DFT results

* Mo at the Ir(111)/TaN(0001) coincidence interface with Ta-terminated WC-type TaN, substituting on the most open Ir site, one solute atom per 1.02 nm², matched at 16:13 surface cells, rotated by 13.9°, TaN strained by 2.7% and 2.7%: DFT (r2SCAN) (remark: not checked against measurements; an idealized interface, with no sites tried inside the TaN) segregation energy from substitutional solution in bulk iridium (negative when the solute is bound) 1.04 eV
* molybdenum at the Σ5 (001) twist grain boundary in face-centered cubic iridium, one solute atom per 0.74 nm²: DFT (r2SCAN) (remark: this method missed its lab check) segregation energy at the most stable site, relative to a substitutional site in bulk Ir (negative = favorable segregation) -0.19 eV
* Al at the coincidence interface of Ir(111) with Al-terminated α-Al2O3(0001), one solute atom per 0.77 nm², matched at 3:1 surface cells, rotated by 30°, Al2O3 strained by -1.1% and -1.1%: DFT-PBEsol (remark: not checked against measurements; an idealized interface, with no sites tried inside the Al2O3; the cell's two interfaces act on each other across the thin layer) segregation energy at the most stable site, relative to a substitutional site in bulk Ir (negative = favorable segregation) -0.84 eV